According to r²SCAN, rhombohedral Pd$_{3}$MnLi$_{2}$ [R$\bar{3}$m] has a volume of 14.3 Å³ per atom.